PtMg3 (P63/mmc, hexagonal), (10-11) surface, top layer Mg, then 2 Mg
functional: DFT (r2SCAN)
outward relaxation of surface Mg atoms relative to the slab center: -0.34 Å

Pd2Ta (Immm, orthorhombic), (011) surface, top layer Pd, then Ta
functional: DFT (r2SCAN)
outward relaxation of surface Pd atoms relative to the slab center: -0.03 Å

NiSiO3 (C2/c), (110) surface, ending in O over Ni and O
functional: r2SCAN+U
outward relaxation of surface O atoms relative to the slab center: 0.03 Å

orthorhombic Mo2ZrO8, (110) surface, top layer O, then O, O and Mo
functional: DFT (r2SCAN)
outward relaxation of surface O atoms relative to the slab center: 0.06 Å

La5Pb3 (P63/mcm), (0001) surface, ending in half a plane of La over La3Pb3
functional: DFT (r2SCAN)
outward relaxation of surface La atoms relative to the slab center: -0.21 Å

Sn4Pd3 (C2/m, monoclinic), (001) surface, top layer PdSn, then Sn
functional: DFT (r2SCAN)
outward relaxation of surface Sn atoms relative to the slab center: -0.10 Å
outward relaxation of surface Pd atoms relative to the slab center: -0.14 Å

Ti3Ga2Al (Cmmm), (010) surface, ending in TiGa over TiAl
functional: DFT (r2SCAN)
outward relaxation of surface Ga atoms relative to the slab center: 0.01 Å
outward relaxation of surface Ti atoms relative to the slab center: 0.00 Å

MnBiS2Cl (Pnma, orthorhombic), (001) surface, top layer Bi, then SCl
functional: DFT (r2SCAN)
outward relaxation of surface Bi atoms relative to the slab center: -0.30 Å

BaMoO6Se (P21/c, monoclinic), (010) surface, top layer a half layer of O, then O, Mo, a half layer of O and Se
functional: DFT (r2SCAN)
outward relaxation of surface O atoms relative to the slab center: -0.21 Å

B3 BeS, (110) surface, top layer BeS, then BeS
functional: DFT (r2SCAN)
outward relaxation of surface Be atoms relative to the slab center: -0.38 Å
outward relaxation of surface S atoms relative to the slab center: 0.09 Å

Ge2SeS (P21/m), (101) surface, ending in Ge over Ge
functional: r2SCAN+rVV10
outward relaxation of surface Ge atoms relative to the slab center: -0.74 Å

Ta2O5 (Pbam), (100) surface, ending in O over Ta
functional: DFT (r2SCAN)
outward relaxation of surface O atoms relative to the slab center: -0.98 Å

Sc7Te (Cmcm, orthorhombic), (010) surface, top layer 2 Sc, then Sc
functional: DFT (r2SCAN)
outward relaxation of surface Sc atoms relative to the slab center: -0.04 Å

Ba2TeF2 (I4/mmm, tetragonal), (101) surface, top layer Ba, then F
functional: r2SCAN+rVV10
outward relaxation of surface Ba atoms relative to the slab center: -0.25 Å

calcite-type FeBO3 (R-3c), (10-11) surface, ending in half a plane of Fe over O
functional: r2SCAN+U
outward relaxation of surface Fe atoms relative to the slab center: -0.29 Å

Al4Ir5Mn (P4/mmm, tetragonal), (110) surface, top layer Al4Ir5Mn, then Al4Ir5Mn
functional: DFT (r2SCAN)
outward relaxation of surface Mn atoms relative to the slab center: 0.15 Å
outward relaxation of surface Al atoms relative to the slab center: 0.09 Å
outward relaxation of surface Ir atoms relative to the slab center: -0.12 Å